First-principles data

crystal	symmetry	system	functional	remark	result
amorphous In-Zn oxide (In:Zn = 1:2)	-	O atom (bonded to 2 In and 2 Zn; 3.64 Å from the defect) at interstitial H (charge -1; as a hydroxyl; nearest metals Zn at 2.2 Å, Zn at 2.2 Å, Zn at 2.6 Å, In at 2.7 Å and In at 2.9 Å)	DFT (r2SCAN)	not checked against measurements; a learned potential made the glass; it may ionize in a larger cell; metals trap two of the electrons, and in HSE06 such forms are almost never as stable as charge +1; without the cell's charged background, about 0.2 eV higher per unit of positive charge; with the core hole its sign may differ	initial-state O 1s binding-energy shift (relative to its element's mean in the defect-free film) -0.01 eV; initial-state O 1s binding-energy shift (relative to the same atom without the defect) -0.02 eV
third intermediate in the aqueous cleavage of the Ge-N bond of GeF3-NH2 (a cluster model of the oxidised surface of a nitride of Ge) by F⁻	-	3 further explicit waters, etchant at 1 mol/L, associative path; at this point: adduct	ωB97M-V/SMD//B3LYP-D4	-	Ge-N Wiberg bond order (bond to the leaving group) 0.52; intrinsic atomic orbital charge on the central Ge 1.85 e; intrinsic atomic orbital charge on the leaving N -0.76 e; Ge-O Wiberg bond order (new bond) 0.82
Cl-terminated Ge(100)-(2×1) (one Cl on each dimer atom) after adsorption of 12.5 O per nm²	-	removal of one surface atom as GeCl(g), 1.28 nm² surface cell	RPBE//r2SCAN+rVV10	not checked against measurements; a rebuilt layer, which a real surface needn't reach; an upper bound	removal energy (at the easiest site found, with any ligands taken from the surface) 2.79 eV
wurtzite AlN with Zn on 12.5% of the cation sites and Sn on 12.5% of the cation sites	-	stress-free, one quasi-random Al36Zn6Sn6N48 cell, lowest unconstrained path found for polarization reversal in 48 formula units	r2SCAN+rVV10	not checked against measurements	switching barrier 87.6 meV per formula unit
XeF$_2$ on an a-HfO$_2$ slab with a surface density of 6.7 F per nm²	-	coverage 0.84 per nm², reacted: split into Xe (unbound) and 2 × F (on Hf), 2 Xe-F bonds opened	RPBE-D3//r2SCAN+rVV10	not checked against measurements; one small patch, and a learned potential made the glass; the surface is metastable, as it has a lower form; other products may be lower	reactive adsorption energy from the gas (negative if exothermic) -1.97 eV
amorphous In-Ga oxide (In:Ga = 1:5)	-	O atom (bonded to 1 In and 2 Ga; 2.74 Å from the defect) at an O vacancy holding one H (charge +1; as H on metal; the missing O was bonded to 1 In and 2 Ga; nearest metals Ga at 1.9 Å, Ga at 2.1 Å, In at 2.2 Å, Ga at 3.6 Å and Ga at 3.6 Å)	HSE06 on r2SCAN geometries	such values missed their lab check; a learned potential made the glass	quadrupole coupling C_Q of ¹⁷O 4.28 MHz
gas-phase reaction AlBr3(py) → AlBr3 + pyridine	-	py: pyridine	a collision-limit estimate on CCSD(T)//PBE0-D3(BJ)	not checked against measurements	log10 of an upper bound on the high-pressure rate constant in s⁻¹ (200 °C) 0.1
red copper oxide	Pn-3m, cubic	C atom occupying a Cu lattice site	hybrid DFT (HSE06)	a charge may not be stable	zero phonon line (electron capture at charge +2) 1.85 eV; relaxation energy (electron capture at charge +2) 0.04 eV; emission peak if radiative (electron capture at charge +2) 1.81 eV; emission width at 300 K (electron capture at charge +2) 0.10 eV
amorphous Al$_2$O$_3$ (bare surface)	-	etch step Cl2(g) → Cl (on 1 Al) + Cl (on 1 O), with the surface's Al-O formed (Cl2 breaking its Cl-Cl bond), 1.11 nm² surface cell	RPBE//r2SCAN+rVV10	not checked against measurements; one patch of a glass that a learned potential made	adsorption energy before reaction (negative if bound) -0.31 eV; reaction energy (from the separated reactants to the product) 0.54 eV
amorphous SiCN:H with a hydrogen content of 21 at.% (simulation cell Si$_{46}$N$_{32}$C$_{26}$H$_{28}$)	-	reaction Si-H + HBr → Si-Br + H2 of one molecule with one Si-H bond, at one 1.49 Å bond picked for a low transition state, with the attacked Si bonded to H at 1.49, N at 1.81, C at 1.94 and C at 2.13 Å, and the leaving H to 1 Si	r2SCAN+rVV10	barely checked against measurements; the glass is a bond-switching model; this glass's gap and easiest reactions may be those of defects; probably about 0.2 eV too low, to judge by coupled cluster on molecules; the highest of 2 saddles	transition-state energy (relative to the free gas and the empty glass) 0.03 eV; activation barrier (from the molecule's lowest state beside the bond) 0.56 eV
sinoite (disilicon dinitride oxide)	-	defect pair of a F atom occupying an O lattice site and a P atom occupying a Si lattice site, charge -1, spin 1/2, about C1 symmetry, nucleus: F with 1 Si at 1.59 Å, part of the defect, 3.33 Å from the atom with the most spin	r2SCAN on HSE06 geometries	this charge is never the stable one; in a test radical the isotropic part was over 25% off the all-electron value	isotropic ¹⁹F hyperfine coupling a -1.24 MHz; axial ¹⁹F hyperfine coupling b (A∥ = a + 2b) 1.01 MHz
amorphous Ga$_2$O$_3$	-	Ga atom (bonded to 5 O; 3.74 Å from the defect) at interstitial H (charge -1; as H on metal; nearest metals Ga at 1.6 Å, Ga at 2.3 Å, Ga at 3.0 Å, Ga at 3.1 Å and Ga at 3.2 Å)	DFT (r2SCAN)	not checked against measurements; a learned potential made the glass; usually not the lowest form at this charge; without the cell's charged background, about 0.2 eV higher per unit of positive charge; with the core hole its sign may differ	initial-state Ga 1s binding-energy shift (relative to its element's mean in the defect-free film) -0.31 eV; initial-state Ga 1s binding-energy shift (relative to the same atom without the defect) -0.01 eV
transfer of one hydrogen atom from H$_2$O* to the surface, leaving OH*, on Mo(321) initially covered with 2.4 Cp rings/nm²	-	surface cell area 1.67 nm²	rev-vdW-DF2	this method missed its lab check on clean surfaces' barriers; the layer has a lower arrangement that the search missed	activation barrier from the adsorbed reactant 0.37 eV
zinc-blende GaAs	F-43m	Zn on Ga's site next to a vacancy of As, charge +1, spin 1/2, about Cs symmetry, nucleus: Ga with 4 As at 2.45 to 2.47 Å, 4.03 Å from the atom with the most spin, mean of 2 alike	r2SCAN on HSE06 geometries	this charge is never the stable one	net spin on the atom (in its Voronoi cell) 0.017 electrons
bare RuAl(110)	-	ordered monolayer of the thiol C12H23F3S (R-SH → RS* + ½ H2, R = 12,12,12-trifluorododecyl)	rev-vdW-DF2	this kind of calculation missed its lab check; r2SCAN+rVV10's magnetism here may be an artefact	packing density with the lowest energy per molecule (out of 3.19 and 3.99) 3.99 molecules/nm²
phosphorus replacing aluminum at a Σ5 (210)[001] symmetrical tilt boundary in CsCl-structured NiAl	-	1.36 solute atoms/nm²	DFT (r2SCAN)	-	shortest P-Ni distance 2.25 Å; shortest P-Al distance 2.77 Å; Bader charge of the P solute -0.60 e; expansion normal to the boundary, relative to the clean one -0.03 Å
low-density a-InGaZnO$_4$ model with ρ = 5.53 g·cm⁻³	-	O atom (neighbours Zn at 1.89 Å (which has 4 O), In at 2.08 Å (6 O), In at 2.10 Å (5 O); 2.71 Å from the defect) at an O vacancy with one H 2.1 Å away (charge 0; as H on metal; the missing O was bonded to 2 In and 1 Zn; the metals nearest to the vacant site are In at 2.1 Å, In at 2.1 Å, Zn at 2.4 Å, Zn at 3.6 Å and Zn at 3.6 Å)	LAK on r2SCAN geometries	not checked against measurements; a learned potential made the glass; the structure isn't a minimum in HSE06; it may ionize in a larger cell; this form is never the stable one in HSE06	isotropic ¹⁷O hyperfine coupling -37.8 MHz; principal ¹⁷O hyperfine value (smallest in size) -30.9 MHz; principal ¹⁷O hyperfine value (middle in size) -31.4 MHz; principal ¹⁷O hyperfine value (largest in size) -51.1 MHz
amorphous In-Ga-Zn-O (In:Ga:Zn = 2:3:1)	-	O atom (bonded to 2 In and 1 Ga; 2.56 Å from the defect) at an O vacancy holding one H (charge +1; as H on metal; the missing O was bonded to 2 In, 1 Ga and 1 Zn; nearest metals Ga at 2.1 Å, In at 2.2 Å, Zn at 2.3 Å, In at 2.9 Å and Ga at 3.5 Å)	LAK on r2SCAN geometries	such values missed their lab check; a learned potential made the glass	quadrupole coupling C_Q of ¹⁷O -2.83 MHz
Ir(111), with a quarter layer of O in fcc hollows (2×2)	-	O atom (in C4CrO4; bonded to C, and to Ir of the surface) of reacted Cr(CO)6 (split into C4CrO4 (on Ir), CO2 (with O from the slab, with no bond to the surface) and CO (on Ir)), coverage 0.98 per nm²	PBEsol ΔSCF on r2SCAN+rVV10 geometries	its lab check passed, but had no case like this; other products may be lower	core-level O 1s binding energy (from the Fermi level, calibrated to one measured line) 531.52 eV
the reaction SiCl2* → SiCl* + Cl* on Si-terminated HfSi(210) (axes b < c < a)	-	-	RPBE//rev-vdW-DF2	not checked against measurements	reaction energy (each species adsorbed separately) -0.42 eV
hexagonal La2O3	P-3m1	Hf on La's site next to N on O's site, charge -2, on the O site with 4 La at 2.37 to 2.45 Å, atom: O with 1 Hf at 2.23 Å, 4 La at 2.75 to 2.80 Å and 2 O at 2.81 Å, 2.2 Å from the defect	r2SCAN ΔSCF	such values missed their lab check	core-level O 1s binding-energy shift (relative to the same site in the perfect crystal) 0.02 eV; core-level O 1s binding-energy shift (relative to the mean over O's sites in the perfect crystal) -0.24 eV; initial-state part of the O 1s shift (relative to the same site in the perfect crystal) -0.02 eV; final-state (screening) part of the O 1s shift (relative to the same site in the perfect crystal) 0.04 eV
monoclinic ZrO2	P21/c	N on O's site next to Y on Zr's site, charge +1, spin 1/2, on the O site with 3 Zr at a mean 2.09 Å, about C1 symmetry, nucleus: Zr with 7 O at 2.07 to 2.32 Å, 3.19 Å from the atom with the most spin	r2SCAN on HSE06 geometries	-	quadrupole coupling eQVzz/h of ⁹¹Zr -46.2 MHz; net spin on the atom (in its Voronoi cell) 0.007 electrons
hexagonal gallium mononitride	-	defect pair of a Mg atom occupying a Ga lattice site and a Mg atom occupying a Ga lattice site, charge -1, spin 1/2, about Cs symmetry, nucleus: Ga with 4 N at 1.93 to 1.96 Å, 4.96 Å from the atom with the most spin, mean of 2 alike	DD-PBE0 on HSE06 geometries	-	quadrupole coupling eQVzz/h of ⁶⁹Ga -5.67 MHz; net spin on the atom (in its Voronoi cell) 0.002 electrons
cubic diamond (carbon)	-	defect pair of a Ge substitutional and a C vacancy, charge 0, spin 1, about D3d symmetry, nucleus: C with 4 C at 1.53 to 1.55 Å, 2.44 Å from the atom with the most spin, mean of 12 alike	PBEsol on HSE06 geometries	-	isotropic ¹³C hyperfine coupling a 3.91 MHz; axial ¹³C hyperfine coupling b (A∥ = a + 2b) 1.25 MHz; net spin on the atom (in its Voronoi cell) 0.017 electrons
amorphous In-Ga-Zn-O (In:Ga:Zn = 3:1:1)	-	Zn atom (bonded to 4 O at 1.82 to 2.00 Å), quenched structure 6, no defects	DFT (r2SCAN)	such values missed their lab check; a learned potential made the glass	quadrupole coupling C_Q of ⁶⁷Zn -26.2 MHz; field-gradient asymmetry η 0.67
amorphous ternary oxide containing indium and gallium in a mole ratio of 1 to 2	-	O atom (bonded to 1 In and 3 Ga; to 2 In and 2 Ga without the defect; 3.95 Å from the defect) at an O vacancy (charge +2; the missing O was bonded to 2 In and 1 Ga; nearest metals In at 1.6 Å, Ga at 2.6 Å, In at 2.6 Å, Ga at 3.1 Å and Ga at 3.6 Å)	HSE06 on r2SCAN geometries	such values missed their lab check; a learned potential made the glass; includes a lasting rearrangement of the glass; the sign means little, as η is near 1	quadrupole coupling C_Q of ¹⁷O 2.57 MHz
reaction Al(C2H5)* → Al* + C2H5* on Al/Cu-terminated η2-CuAl(001) (axes b < c < a)	-	-	optB88-vdW//rev-vdW-DF2	the same calculation in rev-vdW-DF2 missed its lab check	activation barrier from the adsorbed reactant 0.32 eV
gaseous InF3(C2H4)	-	name: (ethylene)trifluoroindium	G0W0@ωB97X-D3(BJ)//ωB97X-D3(BJ)	not checked against measurements	binding energy of occupied level 8 (counted from the highest, with levels of like energy grouped) 16.8 eV; binding energy of occupied level 9 (counted from the highest, with levels of like energy grouped) 18.3 eV; binding energy of occupied level 10 (counted from the highest, with levels of like energy grouped) 21.5 eV; binding energy of occupied level 11 (counted from the highest, with levels of like energy grouped) 25.8 eV; binding energy of occupied level 12 (counted from the highest, with levels of like energy grouped) 26.9 eV; binding energy of occupied level 13 (counted from the highest, with levels of like energy grouped) 34.9 eV
single Al atom adsorbed at an A-type, square-microfaceted step of Ag(111)	-	-	transition-state theory on RPBE with r2SCAN+rVV10's prefactor	the same calculation in r2SCAN+rVV10 missed its lab check on barriers; the adatom is metastable, as it's lower once it enters or rearranges the surface; the prefactor is assumed, and may be tenfold off; only a scale, as the barrier is under 3 kT	rate per path of descending the step by exchange (25 °C) 2.7e+12 s⁻¹; rate per path of descending the step by exchange (100 °C) 2.7e+12 s⁻¹; rate per path of descending the step by exchange (250 °C) 2.7e+12 s⁻¹; rate per path of descending the step by exchange (400 °C) 2.7e+12 s⁻¹
decomposition of SiCl$_2$* to SiCl* + Cl* over silicon-terminated Mo$_3$Si(110) with preadsorbed fluorine (14.8 atoms/nm²)	-	surface cell area 1.35 nm²	harmonic transition-state theory on r2SCAN+rVV10//rev-vdW-DF2	the same calculation in rev-vdW-DF2 missed its lab check on clean surfaces' barriers; the layer has a lower arrangement that the search missed; the barrier may be too high, as the path starts above the reactants' lowest state; the surface itself rearranges; counts from the reactant's rearranged layer; the top may be too high, as its layer is in a higher form than the reactant's; may include a further rebuilding of the surface; any barrier to entering the layer is left out; only an estimate, as no saddle converged	log10 of the reaction probability per collision from the gas (300 °C, if the layer doesn't block it) 0.0
near-interface oxygen vacancy in the a-Al$_2$O$_3$/SnO(001) stack	-	d = 6.1 Å from interface 2 into a-Al$_2$O$_3$, local coordination 3 × Al	HSE06+D3(BJ)	one site in one model; one charge is only metastable; a lower structure may be missing; this method missed its lab check	transition level above valence band of SnO (+2/+1) 1.17 eV; transition level below conduction band of SnO (+2/+1) -0.93 eV; transition level above valence band of amorphous Al2O3 (+2/+1) 4.53 eV; transition level below conduction band of amorphous Al2O3 (+2/+1) 0.90 eV
parallel bilayer of CdI2-type ZnBr2 on GaSe sliding from AbbA BcA to AbbA CaB stacking	-	stacking order: bottom → top, anions: uppercase, in-plane lattices: strained to match	optB86b-vdW	not checked against measurements	lattice constant 3.758 Å; change in the electrostatic potential step (vacuum above minus below) 29.7 mV; switchable 2D polarization (half the magnitude of the change in the vertical dipole per area) 0.132 pC/m